DFT results

1. Q³ α-cristobalite SiO2(101) surface (4.9 SiOH nm⁻²), loss peak (mostly the O-H stretch of hydrogen-bonded OH bonded to Si; the higher in wavenumber of 2 such) in the infrared difference spectrum (after less before, reacting groups only, field normal to the surface, 20 cm-1 line width) of the step O-Mo(NMe2)3* → O-MoH(NMe2)2* + MeN=CH2 (earlier: Mo(NMe2)4 binds at O-H and loses NMe2 as HNMe2), cell area 1.6 nm²: r2SCAN+rVV10 (remark: such values missed their lab check in r2SCAN+rVV10; the product may have lower forms) harmonic frequency 3544 cm-1
2. monoclinic HfO2, Sn(Hf)–La(Hf), defect charge 0, electron spin 1/2, point symmetry ~C1: DD-PBE0 on HSE06 geometries summed spin population Σρ(Hf) -0.02 electrons, summed spin population Σρ(La) 0.01 electrons, summed spin population Σρ(O) 1.01 electrons, summed spin population Σρ(Sn) -0.01 electrons
3. decomposition of adsorbed Rh(CH3)(CO)2 to adsorbed Rh(CO)2 and adsorbed CH3 on the Rh(100) surface: optB88-vdW//rev-vdW-DF2 (remark: this method puts whole depositions too far uphill) energy of reaction with all species adsorbed separately -0.20 eV
4. initially bare Si(100), with buckled dimers (p(2×2)), after adding 13.5 F per nm², one impact of a neutral 35 eV Ar atom, incident along the normal, aimed at a point 0.1 Å from the highest Si atom, on a line that passes 1.30 Å from F 0.8 Å above the top and 1.50 Å from F 0.6 Å above the top, slab at 0 K, at the moment of the greatest force on the projectile: RPBE on r2SCAN geometries (remark: not checked against measurements; one trajectory, not a mean) potential energy U, with U = 0 for the slab at rest and the projectile infinitely far away 18.66 eV